DFT results

r2SCAN meta-GGA predicts that orthorhombic intermetallic Li2Ga (Cmcm, No. 63) has a density of 3.00 g/cm³, an energy above competing phases of 20 meV/atom, a cohesive energy of 2.30 eV/atom and a states at Fermi level of 0.22 per eV per atom.
r2SCAN meta-GGA predicts that tetragonal InCdAgSiP2S2 (P-42_1m, No. 113) has a density of 4.43 g/cm³, an energy above competing phases of 37 meV/atom and a cohesive energy of 3.40 eV/atom.